DFT results

Crystal  Case  Theory  Remark  Quadrupole coupling C_Q of ¹¹⁵In [MHz]
a-InGaZnO4 obtained at a quenching rate of 270 K ps⁻¹  In atom (bonded to 4 O and 1 H; to 5 O without the defect; 2.19 Å from the defect) at an O vacancy holding two H (charge +2; as one H on metal and a hydroxyl; the missing O was bonded to 2 In, 1 Ga and 1 Zn; nearest metals Ga at 1.7 Å, Zn at 2.2 Å, In at 2.3 Å, In at 2.3 Å and In at 3.7 Å)  LAK on r²SCAN geometries  such values missed their lab check, which had only other elements; a learned potential made the glass; the sign means little, as η is near 1  -101